compound & space group & case & theory & cell volume per atom [Å^3/atom] \\
\hline
rhombohedral In$_{4}$CdAs$_{4}$S & R3m, rhombohedral & - & r2SCAN & 28.0 \\
HfVSe4 & Pc & +0.75% biaxial strain in the (001) plane & SevenNet-l3i5 (machine-learned potential) & 22.4 \\
GeSi2N4 & Pm & +3% uniaxial strain along [010] & PET-OMAD-S (machine-learned potential) & 11.3 \\
CoFeN2 & P-4m2 & - & PBE & 9.5 \\